Relaxed structures from a DFT study of a Si dangling bond (backed by three Si) near the interface of HfSiO4 on Si(001)

They can include metastable forms and reference structures, such as a clean host or a free molecule. Learned potentials proposed many of the starting structures, and made any amorphous part.

A reaction's end (H6Hf19O88Si123), relaxed in r2SCAN:
236
Lattice="10.8885 0 0 0 10.8885 0 -1.2979 0.0441 32.6726" pbc="T T T"
O 1.19 3.935 0.067
O 3.587 6.821 0.073
O 9.265 1.464 0.161
Si 0.245 5.231 0.449
Si 4.818 5.777 0.438
Si 5.573 10.216 0.465
Si 8.097 2.513 0.628
Si 7.406 8.649 0.63
Si 10.345 0.352 0.689
Si 2.272 2.888 0.748
Si 2.543 7.929 0.727
Si 6.461 1.238 1.743
Si 9.316 4.195 1.73
Si 6.438 6.872 1.805
Si 3.834 4.156 1.903
Si 3.818 9.517 1.89
Si 9.172 9.575 1.874
Si 1.039 1.411 2.045
Si 1.092 6.73 2.057
Si 5.183 2.686 3.143
Si 7.879 5.493 3.095
Si 10.544 8.178 3.216
Si 2.453 10.889 3.247
Si 7.837 0.032 3.269
Si 10.569 2.848 3.282
Si 5.114 8.143 3.299
Si 2.494 5.433 3.384
Si 6.552 4.086 4.498
Si 3.801 1.391 4.58
Si 9.21 1.428 4.594
Si 9.181 6.824 4.567
Si 1.063 9.525 4.574
Si 6.491 9.537 4.622
Si 1.069 4.103 4.681
Si 3.808 6.823 4.708
Si 10.597 0.036 5.917
Si 5.207 5.425 5.947
Si 5.137 0.028 5.962
Si 2.434 2.715 5.982
Si 7.868 2.77 5.953
Si 10.567 5.492 5.959
Si 2.41 8.199 5.99
Si 7.854 8.174 5.967
Si 1.063 1.359 7.335
Si 6.509 1.395 7.304
Si 3.811 4.094 7.304
Si 9.229 4.117 7.333
Si 1.042 6.837 7.324
Si 6.52 6.802 7.347
Si 3.778 9.563 7.343
Si 9.24 9.556 7.284
Si 7.873 0.019 8.643
Si 2.433 5.468 8.642
Si 2.421 0.019 8.717
Si -0.295 2.742 8.684
Si 5.162 2.748 8.671
Si 7.882 5.46 8.72
Si -0.303 8.206 8.67
Si 5.142 8.18 8.69
Si 3.815 1.4 10.034
Si 9.206 1.373 10.027
Si 1.096 4.114 10.022
Si 3.762 6.818 10.043
Si 9.244 6.853 10.048
Si 6.532 9.55 10.034
Si 6.501 4.094 10.067
Si 1.054 9.529 10.06
Si 5.175 0.037 11.385
Si 7.84 2.702 11.419
Si 2.485 2.782 11.385
Si -0.261 5.49 11.371
Si 5.132 5.473 11.408
Si 2.411 8.168 11.432
Si 7.878 8.192 11.423
Si -0.327 10.896 11.378
Si 1.095 1.38 12.631
Si 9.238 4.117 12.663
Si 3.822 9.558 12.72
Si 6.479 1.356 12.847
Si 3.821 4.124 12.828
Si 1.06 6.806 12.826
Si 6.486 6.832 12.767
Si 9.223 9.56 12.802
Si -0.237 2.759 13.928
Si 2.433 0.043 14.005
Si 7.846 5.403 14.044
Si 5.161 8.248 14.143
Si 5.145 2.748 14.241
Si 2.461 5.478 14.206
Si -0.329 8.176 14.167
Si 7.841 10.866 14.212
Si 9.31 1.452 15.295
Si 1.047 4.038 15.419
Si 9.081 6.824 15.435
Si 1.144 9.568 15.404
Si 3.66 1.381 15.506
Si 6.596 4.077 15.578
Si 3.849 6.874 15.552
Si 6.515 9.497 15.687
Si -0.136 0.199 16.609
Si -0.505 5.304 16.586
Si 5.617 5.878 16.717
Si 8.352 2.97 16.796
Si 2.73 8.53 16.824
Si 4.891 10.793 16.825
Si 2.007 2.447 16.887
Si 7.315 7.546 16.89
O 9.355 4.206 17.253
O 0.893 1.278 17.376
O 3.842 9.643 17.527
H 9.972 10.34 17.625
O 0.318 6.183 17.675
O 5.352 0.822 18.11
O 8.198 2.043 18.1
H 5.243 5.522 18.108
O 2.064 8.213 18.286
O 2.373 2.986 18.369
O 7.623 7.539 18.504
Hf 0.575 7.168 19.315
O 3.145 0.646 19.62
Si 4.777 1.002 19.607
O -0.318 0.454 19.837
O 9.906 8.566 19.772
Hf 3.188 9.418 19.891
Hf 8.833 1.725 19.955
Hf 1.511 2.101 19.978
O 9.804 5.887 20.008
O -0.122 3.264 20.145
O 4.149 7.735 20.081
O 5.085 2.45 20.23
O 7.506 0.388 20.301
O 4.329 5.049 20.25
O 1.94 6.253 20.326
O 1.264 9.217 20.347
O 8.315 3.64 20.448
Hf 8.235 7.292 20.366
Si -0.236 9.846 20.508
O 5.196 10.54 20.472
Si 9.706 4.39 20.721
Si 3.512 6.374 20.732
Si 4.236 3.622 21.008
O 2.695 3.173 21.091
O 7.592 8.99 21.274
Si 6.616 10.366 21.442
O 7.039 6.228 21.659
O 1.383 0.951 21.884
O 9.331 1.665 22.104
O 3.167 9.763 22.052
O -0.634 9.908 22.07
O 9.951 4.732 22.296
O 3.622 6.58 22.312
O 9.291 7.363 22.349
O 4.898 3.884 22.5
O 5.733 9.249 22.61
Si 2.664 0.298 22.711
O 6.91 0.574 22.652
O 3.833 1.356 22.916
Si 8.018 1.672 23.12
Si 9.657 6.037 23.224
Hf 7.342 8.005 23.197
Hf -0.184 0.399 23.312
Hf 6.549 5.042 23.33
Hf 4.129 8.196 23.329
O 7.337 3.114 23.369
O 5.733 6.969 23.906
O 2.079 7.997 24.018
O 8.246 5.903 24.058
O 1.85 10.904 24.099
Hf 4.571 2.683 24.197
O 0.044 6.184 24.182
O 8.904 0.997 24.349
O 7.838 9.143 24.661
Si 1.344 6.82 24.879
O 5.677 1.308 25.013
O -0.232 10.02 24.95
O 5.62 4.387 25.167
O 2.448 5.668 25.206
O 3.971 9.217 25.171
O 3.01 3.115 25.328
Hf 1.747 9.433 25.719
Hf 8.866 10.32 25.791
Si 2.533 4.395 26.204
O 0.968 7.679 26.2
Si 5.915 1.104 26.576
Si 4.529 9.279 26.698
O 7.454 0.686 26.905
O -1.037 1.19 26.935
O 1.072 4.287 26.927
O 5.661 8.183 27.071
O 5.057 10.745 27.086
Hf 5.715 4.431 27.212
O 1.228 10.649 27.201
O 5.633 2.501 27.301
O 3.592 4.615 27.444
O 8.993 9.164 27.394
O 3.163 9.097 27.532
O 7.634 4.732 27.729
Si 0.228 0.79 27.807
O 1.151 2.026 28.392
O 5.187 6.159 28.645
Si 5.803 7.665 28.628
Hf 8.432 1.123 28.65
Hf 0.615 4.108 28.776
O 9.586 3.228 28.872
Si 8.482 8.9 28.895
Si 8.66 4.62 28.976
O -0.909 5.63 29.048
O 7.386 7.695 29.004
O 3.543 0.835 29.107
O -0.575 0.307 29.165
O 7.858 10.29 29.437
O 5.266 3.824 29.538
Si 2.312 1.702 29.593
O 1.632 5.729 29.637
O 4.913 8.58 29.601
O 7.211 2.12 29.747
Hf 3.688 5.054 29.703
Hf 3.331 9.76 29.674
O -1.093 8.519 29.828
O 2.419 3.317 29.898
O 1.586 8.773 29.9
O 7.74 4.582 30.323
Si 6.57 3.425 30.417
Hf 0.185 7.031 30.391
O 1.549 0.697 30.62
Hf 0.186 10.114 30.742
H 6.409 10.872 31.021
H 5.85 0.413 31.252
O 3.979 5.393 31.594
O 3.713 10.173 31.612
O -0.936 6.107 31.719
O 6.129 3.197 31.946
H 6.527 8.283 31.933
O -1.072 10.795 32.033
O 0.411 8.444 32.059
H 1.685 2.235 32.331

A reaction's end (H6Hf19O88Si123), relaxed in r2SCAN:
236
Lattice="10.8885 0 0 0 10.8885 0 -1.2979 0.0441 32.6726" pbc="T T T"
O 9.248 1.44 0.14
O 1.221 3.952 0.064
O 3.587 6.832 0.067
Si 4.822 5.791 0.432
Si 0.257 5.23 0.457
Si 5.607 10.289 0.459
Si 8.107 2.515 0.625
Si 7.412 8.718 0.637
Si 10.355 0.361 0.687
Si 2.545 7.94 0.722
Si 2.292 2.898 0.752
Si 9.333 4.194 1.728
Si 6.476 1.272 1.77
Si 6.447 6.909 1.782
Si 3.846 4.174 1.909
Si 3.827 9.553 1.854
Si 9.188 9.598 1.891
Si 1.042 1.432 2.043
Si 1.1 6.744 2.059
Si 7.888 5.514 3.075
Si 2.459 0.017 3.234
Si 5.191 2.714 3.158
Si 10.554 8.191 3.222
Si 7.851 0.054 3.283
Si 10.576 2.86 3.29
Si 5.117 8.175 3.277
Si 2.501 5.448 3.386
Si 6.565 4.115 4.497
Si 3.804 1.405 4.577
Si 9.222 1.446 4.607
Si 9.187 6.835 4.563
Si 1.075 9.543 4.573
Si 6.495 9.553 4.618
Si 1.076 4.118 4.685
Si 3.819 6.848 4.697
Si 10.608 0.049 5.921
Si 5.215 5.45 5.943
Si 5.142 0.043 5.96
Si 2.44 2.727 5.983
Si 7.875 2.793 5.955
Si 10.572 5.506 5.96
Si 2.42 8.216 5.988
Si 7.859 8.186 5.963
Si 1.071 1.373 7.339
Si 6.515 1.413 7.3
Si 3.82 4.112 7.299
Si 9.237 4.134 7.337
Si 6.527 6.818 7.348
Si 1.049 6.853 7.321
Si 3.785 9.578 7.344
Si 9.246 9.568 7.282
Si 7.878 0.033 8.64
Si 2.439 5.481 8.639
Si 2.428 0.032 8.719
Si -0.29 2.755 8.686
Si 5.168 2.764 8.669
Si 7.887 5.475 8.722
Si -0.298 8.219 8.668
Si 5.148 8.194 8.691
Si 3.821 1.414 10.034
Si 9.211 1.384 10.026
Si 1.102 4.127 10.021
Si 3.767 6.83 10.042
Si 9.25 6.866 10.049
Si 6.538 9.564 10.033
Si 6.506 4.107 10.067
Si 1.059 9.54 10.06
Si -0.323 0.018 11.378
Si 5.18 0.049 11.384
Si 7.844 2.713 11.419
Si 2.489 2.794 11.385
Si -0.257 5.501 11.371
Si 5.135 5.484 11.407
Si 2.415 8.178 11.431
Si 7.882 8.204 11.422
Si 1.099 1.391 12.63
Si 9.243 4.127 12.662
Si 3.826 9.569 12.719
Si 6.483 1.366 12.848
Si 3.825 4.133 12.829
Si 1.064 6.816 12.826
Si 6.49 6.843 12.765
Si 9.227 9.57 12.803
Si -0.234 2.767 13.929
Si 2.435 0.052 14.005
Si 7.848 5.411 14.043
Si 5.164 8.257 14.142
Si 5.147 2.756 14.242
Si 2.463 5.485 14.206
Si -0.327 8.185 14.167
Si 7.844 10.875 14.213
Si 9.314 1.46 15.295
Si 1.05 4.045 15.421
Si 9.083 6.832 15.434
Si 1.147 9.575 15.405
Si 3.662 1.388 15.508
Si 3.852 6.881 15.55
Si 6.599 4.084 15.578
Si 6.518 9.504 15.687
Si -0.134 0.205 16.61
Si -0.504 5.31 16.585
Si 5.618 5.885 16.715
Si 8.354 2.976 16.797
Si 2.731 8.534 16.824
Si 4.892 10.797 16.825
Si 2.009 2.453 16.891
Si 7.317 7.552 16.889
O 9.356 4.212 17.254
O 0.894 1.284 17.38
O 3.844 9.646 17.527
H 9.973 10.345 17.624
O 0.318 6.189 17.673
O 5.351 0.824 18.112
O 8.199 2.048 18.101
H 5.244 5.53 18.107
O 2.066 8.214 18.286
O 2.374 2.989 18.373
O 7.622 7.541 18.503
Hf 0.573 7.17 19.315
O 3.141 0.643 19.62
Si 4.774 1 19.608
O -0.323 0.452 19.838
O 9.902 8.565 19.773
Hf 3.186 9.415 19.893
Hf 8.829 1.723 19.957
Hf 1.507 2.097 19.977
O 9.802 5.886 20.007
O -0.126 3.261 20.144
O 4.147 7.732 20.085
O 5.081 2.446 20.233
O 4.324 5.045 20.25
O 7.501 0.386 20.301
O 1.937 6.252 20.324
O 1.26 9.215 20.346
Hf 8.233 7.289 20.365
O 8.312 3.638 20.451
Si -0.24 9.844 20.509
O 5.192 10.536 20.472
Si 9.704 4.388 20.72
Si 3.508 6.37 20.732
Si 4.23 3.618 21.008
O 2.69 3.168 21.093
O 7.588 8.986 21.273
Si 6.612 10.361 21.441
O 7.035 6.223 21.657
O 1.378 0.946 21.887
O 9.326 1.66 22.107
O 3.161 9.757 22.053
O -0.638 9.904 22.071
O 9.951 4.73 22.295
O 3.615 6.572 22.313
O 9.285 7.358 22.349
O 4.893 3.879 22.5
O 5.726 9.242 22.608
Si 2.659 0.292 22.714
O 6.906 0.567 22.653
O 3.83 1.349 22.914
Si 8.013 1.665 23.123
Si 9.652 6.032 23.223
Hf 7.335 8 23.195
Hf -0.188 0.392 23.316
Hf 6.542 5.037 23.326
Hf 4.123 8.189 23.328
O 7.327 3.105 23.372
O 5.727 6.961 23.903
O 2.072 7.989 24.018
O 8.24 5.894 24.055
O 1.848 10.897 24.103
Hf 4.572 2.673 24.195
O 0.035 6.18 24.186
O 8.898 0.987 24.351
O 7.832 9.134 24.662
Si 1.338 6.812 24.88
O 5.673 1.292 25.012
O -0.237 10.011 24.952
O 5.614 4.379 25.165
O 2.439 5.656 25.203
O 3.968 9.199 25.174
O 3.009 3.105 25.325
Hf 1.744 9.424 25.724
Hf 8.861 10.309 25.795
Si 2.526 4.382 26.2
O 0.966 7.67 26.203
Si 5.907 1.088 26.576
Si 4.527 9.259 26.7
O 7.444 0.668 26.913
O -1.053 1.159 26.942
O 1.066 4.268 26.925
O 5.658 8.16 27.073
O 5.057 10.724 27.085
Hf 5.707 4.416 27.206
O 1.211 10.622 27.214
O 5.623 2.487 27.296
O 3.584 4.606 27.441
O 8.979 9.155 27.4
O 3.162 9.088 27.537
O 7.63 4.709 27.71
Si 0.212 0.767 27.814
O 1.135 2.006 28.392
O 5.189 6.135 28.647
Si 5.803 7.641 28.629
Hf 8.409 1.079 28.669
Hf 0.605 4.086 28.772
O 9.575 3.188 28.855
Si 8.477 8.874 28.901
Si 8.655 4.579 28.954
O -0.919 5.595 29.049
O 7.389 7.661 29.004
O 3.538 0.835 29.067
O -0.586 0.289 29.178
O 5.25 3.798 29.537
O 7.844 10.25 29.462
Si 2.31 1.688 29.579
O 1.621 5.711 29.635
O 4.914 8.557 29.6
Hf 3.68 5.038 29.698
Hf 3.355 9.769 29.676
O 7.161 2.043 29.77
O -1.079 8.496 29.815
O 2.41 3.302 29.889
O 1.621 8.77 29.937
O 7.738 4.508 30.297
Si 6.548 3.374 30.412
Hf 0.18 7.009 30.399
O 1.569 0.673 30.614
Hf 0.194 10.098 30.742
O 3.963 5.387 31.588
O 3.845 10.274 31.574
O -0.959 6.097 31.718
H 7.144 5.984 31.844
O 6.116 3.182 31.949
H 6.518 8.439 31.918
O -1.044 10.796 32.045
O 0.389 8.425 32.059
H 1.705 2.234 32.34
H 6.597 6.067 32.341

A reaction's end (H6Hf19O88Si123), relaxed in r2SCAN:
236
Lattice="10.8885 0 0 0 10.8885 0 -1.2979 0.0441 32.6726" pbc="T T T"
O 9.247 1.441 0.14
O 1.22 3.952 0.064
O 3.586 6.833 0.066
Si 4.821 5.791 0.431
Si 0.256 5.231 0.457
Si 5.606 10.29 0.46
Si 8.106 2.516 0.625
Si 7.41 8.719 0.638
Si 10.353 0.363 0.688
Si 2.544 7.941 0.723
Si 2.291 2.899 0.752
Si 9.332 4.195 1.729
Si 6.475 1.273 1.771
Si 6.446 6.91 1.783
Si 3.845 4.175 1.909
Si 3.826 9.554 1.854
Si 9.187 9.599 1.891
Si 1.041 1.433 2.043
Si 1.099 6.744 2.059
Si 7.887 5.515 3.075
Si 2.458 0.017 3.235
Si 5.19 2.715 3.158
Si 10.554 8.192 3.222
Si 7.85 0.055 3.284
Si 10.576 2.861 3.29
Si 5.116 8.176 3.278
Si 2.5 5.449 3.386
Si 6.564 4.116 4.498
Si 3.804 1.406 4.577
Si 9.221 1.446 4.608
Si 9.186 6.836 4.564
Si 1.074 9.544 4.573
Si 6.495 9.554 4.619
Si 1.076 4.119 4.685
Si 3.818 6.849 4.697
Si 10.607 0.05 5.922
Si 5.214 5.451 5.943
Si 5.141 0.044 5.961
Si 2.44 2.728 5.984
Si 7.874 2.794 5.956
Si 10.571 5.507 5.96
Si 2.419 8.216 5.988
Si 7.858 8.187 5.963
Si 1.07 1.373 7.339
Si 6.514 1.413 7.301
Si 3.819 4.112 7.299
Si 9.236 4.134 7.337
Si 6.526 6.819 7.349
Si 1.048 6.854 7.321
Si 3.785 9.579 7.344
Si 9.245 9.569 7.282
Si 7.877 0.033 8.64
Si 2.438 5.482 8.639
Si 2.427 0.033 8.719
Si -0.29 2.756 8.686
Si 5.167 2.765 8.669
Si 7.886 5.476 8.722
Si -0.299 8.219 8.669
Si 5.147 8.195 8.692
Si 3.821 1.415 10.034
Si 9.21 1.385 10.027
Si 1.101 4.127 10.022
Si 3.766 6.831 10.043
Si 9.249 6.867 10.049
Si 6.537 9.564 10.034
Si 6.505 4.107 10.068
Si 1.058 9.541 10.06
Si -0.324 0.019 11.378
Si 5.179 0.05 11.385
Si 7.843 2.713 11.42
Si 2.488 2.794 11.386
Si -0.258 5.501 11.371
Si 5.134 5.484 11.408
Si 2.414 8.178 11.432
Si 7.881 8.204 11.423
Si 1.098 1.391 12.631
Si 9.242 4.127 12.663
Si 3.825 9.569 12.719
Si 6.482 1.367 12.848
Si 3.824 4.134 12.829
Si 1.063 6.816 12.826
Si 6.489 6.843 12.766
Si 9.226 9.57 12.803
Si -0.235 2.767 13.929
Si 2.434 0.052 14.005
Si 7.848 5.411 14.043
Si 5.163 8.257 14.142
Si 5.147 2.756 14.243
Si 2.462 5.486 14.206
Si -0.327 8.185 14.167
Si 7.843 10.876 14.213
Si 9.313 1.46 15.295
Si 1.049 4.045 15.421
Si 9.082 6.832 15.434
Si 1.146 9.575 15.405
Si 3.662 1.389 15.508
Si 6.598 4.084 15.578
Si 3.851 6.881 15.55
Si 6.517 9.504 15.688
Si -0.135 0.205 16.61
Si -0.505 5.31 16.585
Si 5.617 5.885 16.716
Si 8.353 2.976 16.798
Si 2.73 8.535 16.824
Si 4.891 10.797 16.826
Si 2.008 2.453 16.891
Si 7.316 7.552 16.889
O 9.355 4.212 17.254
O 0.893 1.284 17.38
O 3.843 9.646 17.527
H 9.972 10.346 17.624
O 0.317 6.19 17.673
O 5.35 0.824 18.113
O 8.199 2.048 18.102
H 5.243 5.531 18.107
O 2.064 8.215 18.287
O 2.374 2.988 18.374
O 7.622 7.541 18.503
Hf 0.573 7.17 19.315
O 3.141 0.643 19.62
Si 4.773 1 19.609
O -0.323 0.452 19.839
O 9.901 8.565 19.773
Hf 3.185 9.416 19.894
Hf 8.828 1.723 19.958
Hf 1.506 2.097 19.978
O 9.802 5.885 20.007
O -0.127 3.261 20.145
O 4.146 7.732 20.084
O 5.081 2.446 20.233
O 7.501 0.385 20.301
O 4.324 5.045 20.25
O 1.936 6.251 20.323
O 1.259 9.215 20.347
Hf 8.232 7.289 20.366
O 8.311 3.638 20.451
Si -0.241 9.844 20.51
O 5.191 10.536 20.473
Si 9.703 4.388 20.721
Si 3.508 6.37 20.732
Si 4.23 3.618 21.009
O 2.689 3.168 21.094
O 7.587 8.986 21.274
Si 6.611 10.361 21.441
O 7.035 6.223 21.657
O 1.377 0.946 21.888
O 9.326 1.66 22.108
O 3.161 9.757 22.054
O -0.639 9.904 22.072
O 9.95 4.73 22.296
O 3.614 6.572 22.313
O 9.285 7.359 22.349
O 4.893 3.879 22.5
O 5.726 9.242 22.609
Si 2.658 0.292 22.715
O 6.905 0.567 22.654
O 3.829 1.349 22.915
Si 8.012 1.665 23.124
Si 9.652 6.032 23.224
Hf 7.335 7.999 23.196
Hf -0.189 0.392 23.317
Hf 6.543 5.037 23.327
Hf 4.122 8.189 23.328
O 7.327 3.106 23.372
O 5.727 6.961 23.903
O 2.071 7.99 24.018
O 8.24 5.896 24.056
O 1.847 10.897 24.104
Hf 4.571 2.674 24.195
O 0.035 6.18 24.186
O 8.898 0.988 24.352
O 7.831 9.134 24.663
Si 1.338 6.812 24.88
O 5.674 1.295 25.012
O -0.237 10.011 24.953
O 5.613 4.38 25.165
O 2.439 5.657 25.203
O 3.967 9.198 25.175
O 3.008 3.105 25.325
Hf 1.743 9.425 25.725
Hf 8.861 10.309 25.795
Si 2.526 4.383 26.201
O 0.966 7.67 26.204
Si 5.907 1.089 26.576
Si 4.526 9.261 26.701
O 7.443 0.667 26.913
O -1.053 1.16 26.943
O 1.066 4.269 26.925
O 5.658 8.163 27.075
O 5.054 10.727 27.083
Hf 5.707 4.417 27.206
O 1.209 10.622 27.216
O 5.625 2.489 27.297
O 3.584 4.607 27.441
O 8.979 9.155 27.401
O 3.162 9.089 27.538
O 7.63 4.712 27.711
Si 0.211 0.768 27.815
O 1.135 2.007 28.392
O 5.188 6.136 28.647
Si 5.803 7.643 28.631
Hf 8.408 1.08 28.67
Hf 0.604 4.087 28.772
O 9.575 3.19 28.855
Si 8.477 8.875 28.902
Si 8.655 4.581 28.955
O -0.919 5.596 29.05
O 7.388 7.662 29.006
O 3.538 0.835 29.068
O -0.587 0.29 29.179
O 5.251 3.799 29.538
O 7.844 10.251 29.463
Si 2.31 1.689 29.579
O 1.621 5.712 29.636
O 4.912 8.558 29.601
Hf 3.68 5.039 29.698
Hf 3.354 9.77 29.677
O 7.162 2.044 29.771
O -1.08 8.497 29.816
O 2.41 3.303 29.889
O 1.62 8.771 29.938
O 7.739 4.509 30.297
Si 6.548 3.375 30.413
Hf 0.18 7.01 30.4
O 1.568 0.673 30.614
Hf 0.193 10.099 30.743
O 3.963 5.388 31.588
O 3.843 10.275 31.575
O -0.959 6.097 31.718
H 7.142 5.984 31.843
O 6.116 3.184 31.949
H 6.515 8.438 31.919
O -1.045 10.798 32.045
O 0.388 8.426 32.06
H 1.703 2.235 32.34
H 6.605 6.074 32.35

A reaction's end (H6Hf19O88Si123), relaxed in HSE06:
236
Lattice="10.8885 0 0 0 10.8885 0 -1.2979 0.0441 32.6726" pbc="T T T"
O 1.181 3.935 0.109
O 3.588 6.821 0.105
O 9.276 1.465 0.195
Si 0.241 5.231 0.475
Si 4.815 5.774 0.455
Si 5.575 10.218 0.484
Si 8.104 2.512 0.645
Si 10.348 0.348 0.717
Si 2.541 7.927 0.742
Si 7.401 8.652 0.663
Si 2.266 2.889 0.777
Si 6.465 1.237 1.759
Si 9.315 4.195 1.751
Si 6.434 6.869 1.824
Si 3.833 4.156 1.923
Si 3.818 9.516 1.904
Si 9.168 9.577 1.902
Si 1.038 1.409 2.071
Si 1.09 6.733 2.076
Si 7.877 5.493 3.11
Si 5.184 2.685 3.156
Si 10.542 8.179 3.235
Si 7.834 0.034 3.288
Si 10.566 2.849 3.299
Si 5.111 8.142 3.312
Si 2.455 10.886 3.263
Si 2.493 5.435 3.399
Si 6.551 4.085 4.508
Si 3.802 1.39 4.59
Si 9.209 1.429 4.609
Si 9.18 6.823 4.58
Si 1.063 9.525 4.587
Si 6.488 9.536 4.633
Si 1.068 4.104 4.693
Si 3.807 6.823 4.721
Si 10.597 0.036 5.924
Si 5.136 0.027 5.97
Si 2.434 2.713 5.988
Si 7.866 2.771 5.963
Si 5.207 5.424 5.953
Si 10.565 5.492 5.967
Si 2.409 8.199 6
Si 7.853 8.173 5.975
Si 1.063 1.358 7.338
Si 6.509 1.394 7.308
Si 3.812 4.093 7.307
Si 9.229 4.117 7.338
Si 1.041 6.837 7.329
Si 3.777 9.563 7.349
Si 9.24 9.556 7.287
Si 6.519 6.8 7.35
Si 7.873 0.018 8.643
Si 2.433 5.467 8.641
Si 2.42 0.019 8.718
Si -0.295 2.741 8.683
Si 5.162 2.748 8.671
Si 7.882 5.46 8.721
Si -0.304 8.207 8.67
Si 5.142 8.179 8.69
Si 3.814 1.401 10.03
Si 9.206 1.372 10.023
Si 1.097 4.112 10.017
Si 3.761 6.817 10.039
Si 9.244 6.853 10.044
Si 6.532 9.549 10.028
Si 6.5 4.093 10.064
Si 1.053 9.528 10.058
Si 5.176 0.037 11.374
Si 7.84 2.701 11.412
Si 2.485 2.783 11.379
Si -0.26 5.488 11.36
Si 5.132 5.473 11.399
Si 2.412 8.167 11.424
Si 7.878 8.191 11.415
Si -0.327 10.896 11.371
Si 1.095 1.381 12.621
Si 9.239 4.118 12.649
Si 3.825 9.558 12.706
Si 6.478 1.354 12.835
Si 3.823 4.124 12.818
Si 1.061 6.803 12.812
Si 6.486 6.832 12.755
Si 9.221 9.559 12.791
Si -0.239 2.76 13.913
Si 2.438 0.044 13.988
Si 7.847 5.402 14.027
Si -0.329 8.172 14.145
Si 5.164 8.248 14.126
Si 5.148 2.749 14.226
Si 2.463 5.478 14.191
Si 7.835 10.862 14.197
Si 9.303 1.451 15.272
Si 1.048 4.04 15.4
Si 9.08 6.825 15.413
Si 1.147 9.562 15.374
Si 3.664 1.384 15.489
Si 3.854 6.878 15.53
Si 6.601 4.077 15.558
Si 6.512 9.492 15.673
Si -0.137 0.191 16.567
Si -0.505 5.306 16.562
Si 5.623 5.88 16.689
Si 8.354 2.969 16.779
Si 2.733 8.534 16.803
Si 4.889 10.793 16.812
Si 2.001 2.44 16.862
Si 7.321 7.545 16.874
O 9.356 4.205 17.216
O 0.896 1.265 17.317
O 3.837 9.649 17.507
H 9.983 10.338 17.594
O 0.305 6.183 17.659
O 5.347 0.816 18.101
O 8.207 2.058 18.092
H 5.239 5.519 18.076
O 2.35 2.968 18.349
O 2.069 8.212 18.262
O 7.636 7.536 18.484
Hf 0.586 7.168 19.292
O 3.154 0.653 19.619
Si 4.785 1.006 19.6
O -0.322 0.454 19.823
O 9.918 8.563 19.762
Hf 8.834 1.73 19.948
Hf 3.195 9.425 19.879
Hf 1.524 2.113 19.983
O 9.814 5.89 20.005
O -0.115 3.265 20.149
O 4.151 7.741 20.058
O 5.089 2.456 20.217
O 4.344 5.059 20.249
O 7.503 0.4 20.3
O 1.954 6.26 20.301
O 1.271 9.224 20.319
O 8.33 3.645 20.445
Hf 8.245 7.296 20.352
Si -0.227 9.848 20.491
O 5.201 10.547 20.467
Si 9.717 4.395 20.718
Si 3.52 6.385 20.716
Si 4.251 3.631 21
O 2.712 3.186 21.082
O 7.592 8.992 21.26
Si 6.622 10.369 21.435
O 7.057 6.236 21.658
O 1.387 0.958 21.878
O 3.17 9.771 22.045
O 9.331 1.66 22.1
O -0.616 9.91 22.051
O 9.961 4.741 22.291
O 3.623 6.607 22.292
O 9.294 7.367 22.339
O 4.91 3.885 22.493
O 5.739 9.251 22.603
Si 2.663 0.302 22.706
O 6.919 0.569 22.651
O 3.821 1.363 22.926
Si 8.022 1.67 23.117
Si 9.663 6.045 23.213
Hf 7.348 8.007 23.183
Hf -0.185 0.396 23.302
Hf 6.563 5.042 23.324
Hf 4.136 8.204 23.33
O 7.343 3.11 23.364
O 5.74 6.969 23.887
O 8.256 5.907 24.048
O 2.092 7.992 24.028
O 1.842 10.9 24.085
Hf 4.566 2.693 24.197
O 0.049 6.194 24.169
O 8.91 0.995 24.343
O 7.856 9.13 24.656
Si 1.341 6.823 24.882
O -0.236 10.03 24.943
O 5.666 1.321 25.018
O 5.628 4.388 25.163
O 2.434 5.67 25.223
O 3.963 9.221 25.18
O 3.012 3.129 25.331
Hf 1.737 9.44 25.714
Hf 8.862 10.317 25.789
Si 2.53 4.396 26.215
O 0.954 7.688 26.191
Si 5.911 1.108 26.576
Si 4.512 9.291 26.708
O 7.445 0.678 26.904
O 1.079 4.276 26.943
O -1.052 1.186 26.951
O 5.635 8.187 27.082
O 5.048 10.754 27.086
Hf 5.715 4.433 27.212
O 1.212 10.661 27.187
O 5.645 2.506 27.302
O 3.596 4.615 27.449
O 8.988 9.17 27.401
O 3.148 9.118 27.539
O 7.631 4.733 27.737
Si 0.216 0.785 27.816
O 1.133 2.019 28.41
O 5.18 6.156 28.65
Si 5.786 7.664 28.633
Hf 8.422 1.118 28.653
Hf 0.605 4.103 28.785
O 9.577 3.223 28.874
Si 8.475 8.9 28.897
Si 8.653 4.611 28.983
O 7.369 7.705 29
O 3.52 0.829 29.126
O -0.916 5.617 29.065
O -0.584 0.3 29.172
O 7.857 10.286 29.443
Si 2.291 1.696 29.608
O 5.265 3.826 29.556
O 4.892 8.568 29.608
Hf 3.683 5.044 29.718
O 1.62 5.72 29.652
Hf 3.323 9.76 29.698
O 7.205 2.114 29.754
O -1.104 8.51 29.835
O 2.406 3.31 29.901
O 1.575 8.782 29.918
O 7.737 4.572 30.328
Si 6.57 3.417 30.427
Hf 0.17 7.022 30.407
O 1.532 0.695 30.637
Hf 0.168 10.109 30.757
H 6.443 10.816 31.05
H 5.928 0.367 31.357
O 3.962 5.388 31.609
O 3.721 10.18 31.631
O -0.936 6.098 31.743
O 6.143 3.189 31.958
H 6.526 8.281 31.971
O 0.412 8.433 32.069
O -1.072 10.781 32.067
H 1.669 2.239 32.351
